Simulation summary

Within r2SCAN, Ag3AsS3 (space group C2/c) (-1% uniaxial strain along [001]) is found to have an electron effective mass m* of 0.97 m_e.

Within LDA, hcp Mg (space group P63/mmc) (+1.5% biaxial strain parallel to (10-10)) is found to have an average DOS within approximately ±0.2 eV of the Fermi level of 0.423 states/eV per atom.